We ran r2SCAN meta-GGA on Th2Ru3Os3B2 (R-3m) and found that its energy of formation is -0.4 eV/atom.
When lithium barium phosphide (LiBaP$_7$) (R3m) is calculated with r2SCAN meta-GGA, the volume is 27 Å³/atom.
When Br1 H1 Y1 (R$\bar{3}$m) is calculated with r2SCAN+rVV10, the volume is 20 Å³/atom.
When NaBe2H5 (P321) is calculated with r2SCAN meta-GGA, the energy to give off H2 is 0.29 eV per molecule and the mass that the first step gives off as H2 is 6.57 %.
When ZrGeTe (P4/nmm) is calculated with optB86b-vdW, the energy of formation is -0.8 eV/atom.
When Ni2MnF6 (P42/mnm) is calculated with r2SCAN+U+rVV10, the density is 4.52 g/cm³ and the energy above competing phases is 5 meV/atom.
We ran r2SCAN meta-GGA on nickel cobalt iron selenide (NiCo$_2$FeSe$_4$) (I$\bar{4}$2m) and found that its volume is 21 Å³/atom.
We ran r2SCAN meta-GGA on LiZrPtZn (F-43m) and found that its largest atomic moment is 0.29 μB, its magnetisation is 0.17 T, its size of the spin polarisation at Fermi level is 53 % and its lead of parallel spins over the best other order is 29.2 meV per magnetic atom.
When NbSn2 (Fddd) is calculated with DFT (PBE), the theoretical band gap is 0.0 eV. When NbSn2 (Fddd) is measured, the band gap is 0 eV (a metal, no gap).
We ran r2SCAN meta-GGA on scandium nickel boride (ScNi$_2$B$_2$) (I4/mmm) and found that its energy of formation is -0.6 eV/atom.
When rubidium manganese fluoride (Rb$_3$Mn$_2$F$_9$) (C2) is calculated with r2SCAN+U+rVV10, the density is 4.04 g/cm³ and the energy above competing phases is 54 meV/atom.
When Br2 O1 V1 (Imm2) is calculated with r2SCAN+rVV10, the net moment is 0.0 μB/atom.
When CaIBr (P3m1) is calculated with DFT (PBE), the net moment is 0.0 μB/atom.
When sodium silver fluoride (NaAgF$_4$) (C2/m) is calculated with AFQMC on cohesion (with the RPA's size correction), the cohesive energy by AFQMC is 2.93 eV per atom and the share of the cohesive energy that comes from correlation is 49 %.
We ran r2SCAN meta-GGA on rubidium tantalum telluride (Rb$_3$TaTe$_5$) (P6$_3$/m) and found that its density is 5.26 g/cm³, its energy above competing phases is 48 meV/atom, its cohesive energy is 3.25 eV/atom and its states at Fermi level is 0.50 per eV per atom.
We ran r2SCAN meta-GGA on Ba2PdTiO6 (Fm-3m) and found that its energy of formation is -2.5 eV/atom.
We ran r2SCAN+rVV10 on lithium silver aluminum telluride (LiAgAl$_2$Te$_4$) (I$\bar{4}$2m) and found that its net moment is 0.0 μB/atom.
When Ca3PdBr4 (P-3m1) is calculated with optB86b-vdW, the density is 3.77 g/cm³ and the energy above competing phases is 91 meV/atom.
When Br2 F1 Lu1 (P6$_3$/mmc) is calculated with HSE06 hybrid DFT, the theoretical band gap is 5.2 eV.
We ran r2SCAN meta-GGA on Cl1 Gd1 La4 S4 (C2/m) and found that its shear modulus is 36 GPa and its Young's modulus is 93 GPa.
We ran DFT (PBE) on SmRh2In (Fm-3m) (remark: 4f moments left out) and found that its net moment is 0.0 μB/atom.
When I1 Pt1 Se1 (P2/m) is calculated with r2SCAN+D4, the volume is 27 Å³/atom.
When barium hafnium fluoride (BaHfF$_6$) (Fm$\bar{3}$m) is calculated with HSE06 hybrid DFT, the theoretical least direct gap is 9.10 eV, the density is 3.65 g/cm³ and the energy above competing phases is -6 meV/atom.
When copper zinc gallium sulfide (Cu$_2$ZnGa$_2$S$_5$) (C222) is calculated with r2SCAN meta-GGA, the density is 4.35 g/cm³ and the energy above competing phases is 4 meV/atom.
We ran r2SCAN+U+rVV10 on MoCl2 (P-1) and found that its largest atomic moment is 2.64 μB, its magnetisation is 0.00 T and its lead of parallel spins over the best other order is -216 meV per magnetic atom.
When intermetallic Zr$_3$Os$_4$CuBe (C2/m) is calculated with r2SCAN meta-GGA, the energy of formation is -0.4 eV/atom.
When intermetallic Ni$_2$MnSn (P4/mmm) is calculated with r2SCAN meta-GGA, the bulk modulus is 150 GPa.
We ran r2SCAN+U on zinc iron fluoride (ZnFe$_4$F$_{14}$) (C2) and found that its largest atomic moment is 4.08 μB, its magnetisation is 0.00 T and its lead of parallel spins over the best other order is -116.8 meV per magnetic atom.
We ran HSE06 hybrid DFT on calcium manganese nitride (CaMnN$_2$) (R$\bar{3}$m) and found that its volume is 11 Å³/atom.
We ran HSE06 hybrid DFT on potassium copper oxide (KCuO$_2$) (Cmcm) and found that its theoretical band gap is 3.0 eV.
We ran r2SCAN meta-GGA on ThCr2Si2-type BaNi$_2$As$_2$ and found that its bulk modulus is 71 GPa.
When sodium manganese phosphide (NaMn$_4$P$_3$) (P4/mmm) is calculated with r2SCAN meta-GGA, the largest atomic moment is 3.69 μB, the magnetisation is 0.00 T and the lead of parallel spins over the best other order is -210 meV per magnetic atom.